compound  symmetry  system  theory  result
MoAl5  R-3c  As substituting for Al (next to 9 Al and 3 Mo), 1 in 40  HSE  density of states within about 0.4 eV of the Fermi energy 0.229 states/eV per atom
TiCo₆Si₅  P2/m  neutral silicon vacancy (12-fold site), 48-atom cell, chemical potentials of the pure elements  GGA-PBEsol  E_f 1.1 eV
Mo₂ReSSe₅  Cm  sheet, N = 2 layers  HSE06+D3(BJ)  density of states within about 0.2 eV of the Fermi energy 0.432 states/eV per atom
TiIrO₄(110)  I4₁md  film thickness 4.6 Å  GGA-PBEsol  density of states within about 0.2 eV of the Fermi energy 0.801 states/eV per atom